Calculations on ZrTi2Ru3 (space group P4/mmm) with HSE06 hybrid DFT yield a lowest zone-center optical phonon frequency (negative if imaginary) of 109.2 1/cm.

With vdW-DF2, we obtain for cubic PtSi2 (space group Fm-3m, #225) (fixed NiSi2 cell) a calculated band gap of 0.00 eV.

Calculations on trigonal MgCd2O3 (space group P-3m1, #164) with PET-MAD-S 1.6 (machine-learned potential) yield a volume of 11.8 A^3/atom.

Calculations on rhombohedral Zr2BiSb (space group R3m, #160) with r2SCAN meta-GGA (remark: without LO-TO splitting) yield a maximum zone-center phonon frequency (no LO-TO splitting) of 212 1/cm.

Calculations on orthorhombic Ba2PtO4 (space group Cmmm, #65) with TASK yield a hole effective mass (harmonic mean over directions) of 1.027 m_0.

Calculations on monoclinic Sr2Ga2O5 (space group C2/m, #12) (fixed Sr2In2O5 cell) with HSE06 hybrid DFT yield a calculated E_g (direct) of 2.782 eV.

With PET-OMat-S (machine-learned potential), we obtain for orthorhombic VWIrNi (space group Pmmm, #47) a formation energy from the elements of -0.25 eV/atom.

Calculations on orthorhombic NbHfB2 (space group Amm2, #38) (fixed NbWB2 cell) with r2SCAN meta-GGA yield an avg. NN distance r_NN of 2.109 Å and a ⟨d⟩ from the Hf site to its 7 NNs of 2.409 Å.

Calculations on monoclinic ordered Bi2S0.5Se0.5Te2 (space group Pm, #6) with LAK yield a hole effective mass (harmonic mean over directions) of 0.337 m_0.

Calculations on monoclinic Nb6Al2InC3 (space group Cm, #8) with DFT-LDA (remark: doubtful: it includes the strain energy of another functional's geometry) yield a ΔH_mix relative to Nb2InC (R3m) and Nb2AlC (R3m) of 8.347 meV atom⁻¹.

With WC, we obtain for orthorhombic Al2Ga2N2AsSb (space group Pmm2, #25) (remark: doubtful: it includes the strain energy of another functional's geometry) a ΔH_mix relative to Al4N2AsSb (Pmm2) and Ga4N2AsSb (Pmm2) of -53.39 meV atom⁻¹.

Calculations on trigonal BaHfV2O8 (space group P-3m1, #164) (+2% (10-10) biaxial strain, out-of-plane dimension fixed) with TPSSh yield a calculated band gap of 4.07 eV.